Computed values

At the DD-r2SCANH with spin-orbit coupling level, cubic Pb2MgTeO6 shows a calculated Eg of 4.5 eV. According to r2SCAN+D3, HfTeSe (space group P3m1, no. 156) has a net spin moment of 0.0 μ_B/atom. At the DFT (r2SCAN) level, Ti2TcSn (space group Fm-3m, no. 225) shows a ΔHf of -0.3 eV atom⁻¹. At the r2SCAN+rVV10 level, LiAl2BrCl6 (space group Cc, no. 9) shows a calculated smallest direct gap of 5.85 eV. According to r2SCAN+U, LiMnCl4 (space group Fdd2, no. 43) has an atomic volume of 22 Å³/atom. According to DFT (r2SCAN), CuCl (space group P63, no. 173) has a ΔHf of -0.5 eV atom⁻¹. When CuCl (F-43m) is measured, the formation enthalpy is -137 kJ/mol (298 K). At the r2SCAN+U level, Co3F10 (space group P-1) shows a calculated density of 3.63 g/cm^3 and an energy above the lowest-energy combination of other phases of 11 meV atom⁻¹. At the r2SCAN+rVV10 level, Be4OF6 (space group P42/nmc, no. 137) shows a net spin moment of 0.0 μ_B/atom. According to DFT (r2SCAN), Cs2Be2(SO4)3 (space group P1) has an atomic volume of 16 Å³/atom. According to DFT (r2SCAN), BaBeSi2Te6 (space group P1) has an atomic volume of 32 Å³/atom. According to r2SCAN+U, RbFeO2 (space group P41212, no. 92) has a calculated density of 4.15 g/cm^3. At the PBE0 level, Rb2SnF6 (space group Fm-3m, no. 225) shows a ΔHf of -2.8 eV atom⁻¹.